{"compound": "tetragonal ZrRu₂N", "space_group": "P4/nmm, #129", "method": "PBEsol+SOC", "total magnetic moment per atom [Bohr magnetons per atom]": 0.08}
{"compound": "rhombohedral Rh₂CoPtAl₄", "space_group": "R-3m, #166", "system": "under biaxial strain of +2% in the (0001) plane, other dimensions fixed", "method": "HSE06", "total magnetic moment per atom [Bohr magnetons per atom]": 0.23}